## wurtzite MgSe (P6_3mc)
Boltzmann equation in r²SCAN results
Wigner coherence term as a fraction of the total lattice thermal conductivity at 300 K (r2SCAN, Boltzmann transport): 0.15 %
ratio of κL in the most conductive direction to that in the least conductive at 300 K (Boltzmann transport, r²SCAN): 1.17
minimum over directions of the lattice thermal conductivity κl at 300 K from r2SCAN Boltzmann transport: 23.58 W m-1 K-1
mean phonon Γ/ω at 300 K (r2SCAN BTE): 0.74 %
κl,avg at T = 300 K (r²SCAN): 24.9 W m-1 K-1

## AgAlTe2 (I-42d), temperature: 300
DFT-r2SCAN results
lattice contribution to the thermal conductivity at 300 K, maximized over direction (Boltzmann equation, r2SCAN functional): 1.66 W m-1 K-1
lattice contribution to the thermal conductivity at 300 K (directional average, single isotope per element, r2SCAN + BTE): 1.64 W m-1 K-1
Γ_4ph/Γ_total of heat-carrying phonons at 300 K (r2SCAN, BTE): 24.0 %
phonon mean free path at which the normalized cumulative κL reaches 0.5 (BTE with r2SCAN, T = 300 K): 67.3 nm
κ_lat along the a axis at 300 K from the phonon Boltzmann equation in r2SCAN: 1.66 W m-1 K-1
lattice thermal conductivity along the b axis at 300 K (BTE, r2SCAN): 1.66 W m-1 K-1

## Bi3InSe6 (R3m)
Boltzmann equation in r²SCAN+rVV10 results
Wigner coherence term as a fraction of the total lattice thermal conductivity at 300 K (r2SCAN, Boltzmann transport): 17.11 %
mean phonon Γ/ω at 300 K (r2SCAN BTE): 5.31 %
isotropic average of the lattice thermal conductivity tensor at 300 K (Boltzmann transport, r2SCAN meta-GGA): 1.00 W m-1 K-1

## Ti4GeSi7 (I212121), (112) surface
DFT-r2SCAN results
surface energy per unit area: 1.76 J/m^2

## Sr3Al3NbSi2O14 (P321)
DFT-r2SCAN results
volumetric mass density: 4.05 g cm⁻³
energy above the convex hull of competing phases: -3 meV/atom
E_coh: 6.40 eV per atom

## chalcopyrite CuBS2
r²SCAN+rVV10 with independent particles and HSE06's gap, at long wavelengths results
zero-frequency birefringence at the independent-particle level: 0.036
n(0) (IPA): 2.69

## Ca3Sn5 (Cmcm)
DFT-r2SCAN results
V/N: 28.3 Å³/atom

## Sr4BiNTe (I4mm)
r²SCAN+rVV10 results
V/N: 31.4 Å³/atom

## BaS2 (C2/c)
HSEsol results
ΔHf: -1.63 eV per atom

## Na7Cd5 (C2/m), (312) surface
r²SCAN+rVV10 results
work function Φ: 3.19 eV

## NaZr3N4 (R-3m)
r²SCAN, from the Fermi surface results
mean intraband plasma frequency: 3.15 eV

## chalcopyrite CuBSe2 (I-42d)
DFT-HSE06 results
theoretical bandgap: 2.36 eV

## MgCd2Se3 (Cmc2_1)
r²SCAN+rVV10 results
bulk modulus K: 53 GPa

## ZnAl2Si (110) (P4/mmm)
r²SCAN+rVV10 results
surface energy per unit area: 0.78 J/m^2

## Zn2Al2S5 (P21)
DFT-HSE06 results
V/N: 21.1 Å³/atom

## YHf4N4 (I4/m)
DFT-r2SCAN results
rms electron velocity at the Fermi level: 5.84 10⁵ m/s
intraband plasma frequency for a-axis polarisation: 3.99 eV
Drude plasma frequency for E ∥ b: 3.99 eV
ħω_p,c: 4.70 eV

## InAlO3 (10-10) (P6_3/mmc)
DFT-r2SCAN results
IP: 5.75 eV

## alpha-Sr3(PO4)2
a calculation of effective masses (r²SCAN on HSE06's structure, without spin-orbit coupling) results
separation ΔE between the top valence band and the next lower band at the hole band edge: 0.00 eV

## Ti4NbCo5 (105) (P4/mmm)
DFT-r2SCAN results
surface energy per unit area: 2.35 J/m^2

## VMo2O6 (P4_2/mnm)
DFT-HSE06 results
V/N: 10.7 Å³/atom

## Ba4Hf3O10 (I4/mmm)
DFT-r2SCAN results
ΔHf: -3.56 eV per atom

## MgGaO(BO3) (Pnma)
strained cells' stresses (r²SCAN) results
longitudinal elastic stiffness given to AMSET: 273 GPa

## LiBeAs (001) (P4/nmm)
DFT-r2SCAN results
surface energy per unit area: 0.37 J/m^2

## Mg4TeS3 (R3m)
r²SCAN+rVV10 results
volumetric mass density: 2.67 g cm⁻³
energy above the convex hull of competing phases: 94 meV/atom
E_coh: 3.81 eV per atom

## Ge(SeO3)2 (P2_1/c)
r²SCANh results
remark: without LO-TO splitting
maximum zone-center phonon frequency (no LO-TO splitting): 886 cm⁻¹

## Sc5BiSb4 (C2/m)
DFT-r2SCAN results
theoretical bandgap: 0.00 eV

## CaMgAu (Pnma)
DFT-r2SCAN results
rms electron velocity at the Fermi level: 6.18 10⁵ m/s
intraband plasma frequency for a-axis polarisation: 4.55 eV
Drude plasma frequency for E ∥ b: 4.77 eV
ħω_p,c: 4.12 eV

## Ag2BeSiSe4 (I-4)
DFT-HSE06 results
theoretical Eg^dir: 2.48 eV

## AlGeTe (R-3m)
r²SCAN+rVV10 results
V/N: 28.1 Å³/atom

## Hg4ZnTe5 (R3m)
r²SCAN+rVV10 results
volumetric mass density: 7.49 g cm⁻³
energy above the convex hull of competing phases: 14 meV/atom
E_coh: 1.92 eV per atom

## Lu2Co3Al (R-3m)
DFT-r2SCAN results
net transport spin polarization along the majority-spin direction: 31 %
ωp,min over all directions: 3.46 eV
largest principal plasma frequency: 4.63 eV
resistivity–MFP product: 13.6 10⁻¹⁶ Ω m²
minimum ρλ over the transport axes: 11.1 10⁻¹⁶ Ω m²
resistivity × electron MFP, worst axis: 15.4 10⁻¹⁶ Ω m²

## Ca2CoTaO6 (P21/m)
r²SCAN+U results
V/N: 11.6 Å³/atom